DFT results

compound & space group & system & lab value & method & remark & result \\
\hline
Li2CaMgCl6 & R3 & - & - & optB88-vdW & - & computed VBM–CBM gap 5.40 eV \\
orthorhombic Eu2Co4AsP3 & Amm2, No. 38 & - & - & PET-OMat-S (machine-learned potential) & doubtful: it relaxed to a cell whose proportions differ from the given one's by over 8% & lowest zone-center optical phonon frequency (negative if imaginary) 90.58 cm-1 \\
wurtzite CdSe & P63mc & at 1 GPa & CdSe (α, P63mc) at ambient pressure: band gap = 1.74 eV (298 K) & DFT-LDA & - & computed minimum direct energy gap 0.363 eV \\
SnHfO3 & R3m & started as R3c & - & MS0 & - & formation energy from the elements -2.66 eV/atom \\
monoclinic InGa2BSb3P & Cm, No. 8 & at the lattice parameters of InGa2BAs3P & - & DFT (PBEsol) & - & DOS near EF (about ±0.2 eV) 0.163 states/eV per atom \\
orthorhombic BeCdSSe & Pmc2_1, No. 26 & - & - & r2SCAN meta-GGA & - & volume per atom 20.8 Å³ per atom \\
rhombohedral SnHg4Se2Te3 & R3m, No. 160 & at the lattice parameters of SnPb4Se2Te3 & - & PET-OMAD-S (machine-learned potential) & without LO-TO splitting & maximum zone-center phonon frequency (no LO-TO splitting) 148 cm-1 \\
hexagonal magnesium boronitride & - & +0.75% biaxial strain parallel to (0001) & - & r2SCAN meta-GGA & without LO-TO splitting & maximum zone-center phonon frequency (no LO-TO splitting) 1843 cm-1 \\